1. ZnCoO₅P (P1̄): r2SCAN+U energy separation to the next valence band of the same spin 0.05 eV
2. MnNiMg₁₄O₁₆ (Pmmm): r2SCAN+U energy separation to the next valence band of the same spin 0.12 eV
3. PdLa₄LiO₈ (Cmmm): r2SCAN meta-GGA energy separation to the next valence band of the same spin 0.00 eV
4. RuNiS₄ (P2₁/c): r2SCAN meta-GGA energy separation to the next valence band of the same spin 0.23 eV
5. TiMn₂O₆ (P3̄1m): r2SCAN+U energy separation to the next valence band of the same spin 0.00 eV
6. AuYb₄LiO₈ (Cmmm): r2SCAN meta-GGA energy separation to the next valence band of the same spin 0.00 eV
7. nickel pyrovanadate (P2₁/c): r2SCAN+U energy separation to the next valence band of the same spin 0.00 eV
8. HfMn₂Ge₄O₁₂ (P4/nbm): r2SCAN+U energy separation to the next valence band of the same spin 0.00 eV
9. Ba2RhO5 (Pnma): r2SCAN meta-GGA energy separation to the next valence band of the same spin 0.00 eV
10. CoRuO4 (P21/c): r2SCAN+U energy separation to the next valence band of the same spin 0.02 eV
11. Cs2Sc2PaSe6 (C2/m): r2SCAN+rVV10 energy separation to the next valence band of the same spin 1.72 eV, energy spacing ΔE between the α- and β-spin valence-band tops 1.62 eV
12. KCeS₂O₈ (P1̄): r2SCAN+U energy separation to the next valence band of the same spin 0.00 eV, energy spacing ΔE between the α- and β-spin valence-band tops 2.03 eV
13. C6H2Cl4InN2S4 (Cmcm): r2SCAN+rVV10 energy separation to the next valence band of the same spin 0.00 eV
14. CaAg3Cl6 (P-1): r2SCAN+rVV10 energy separation to the next valence band of the same spin 0.00 eV
15. N₂H₈VO₈P₂ (P4bm): r2SCAN+U+rVV10 energy separation to the next valence band of the same spin 1.68 eV
16. Cs3Pm3PuS8 (R-3m): r2SCAN+rVV10 energy separation to the next valence band of the same spin 0.00 eV